The (10-11) surface of NbMo6 [R-3m] (7.6 Å film) was studied in r2SCAN meta-GGA, where its workfunction equals 4.02 eV.
Within vdW-DF, the monoclinic VTaC2 (100) surface [No. 12] (19.4 Å thin film) is found to have a workfunction of 3.82 eV.
The (110) surface of MoCoGa [F-43m] (11.8 Å film) was studied in mBEEF, where its workfunction equals 4.48 eV.
Within DFT (PBEsol), the hexagonal CoAl3 (0001) surface [No. 194] (7.5 Å thin film) is found to have a workfunction of 3.64 eV.
the hexagonal UAuSn (11-20) surface [No. 194] (7.5 Å thin film) was studied in DFT-LDA, where its workfunction equals 4.15 eV.
the orthorhombic Fe2Ir (010) surface [No. 63] (13.2 Å thin film) was studied in HSE06 hybrid DFT (remark: not the ground state; doubtful), where its workfunction equals 4.41 eV.
the orthorhombic CuAsTe3 (010) surface [No. 36] (9.3 Å thin film) was studied in optPBE-vdW (remark: doubtful), where its workfunction equals 4.53 eV.
Within HISS, a (100)-oriented slab of V4N3 (~8 Å thick, outermost V replaced by Nb) (remark: doubtful: this k-mesh is coarse for a metal) is found to have a workfunction of 3.77 eV.
Within MS-B86bl, the tetragonal CaPt2Ga2 (100) surface [No. 139] (4.1 Å thin film) is found to have a workfunction of 3.53 eV.
the monoclinic AgTeI (010) surface [No. 12] (10.5 Å thin film) was studied in r2SCAN meta-GGA, where its workfunction equals 5.60 eV.
the tetragonal FeCoPt2 (100) surface [No. 139] (9.4 Å thin film) was studied in DFT-LDA, where its workfunction equals 5.36 eV.
Within vdW-DF-C09, the tetragonal FeRh2Pt (100) surface [No. 119] (3.8 Å thin film) is found to have a workfunction of 4.96 eV.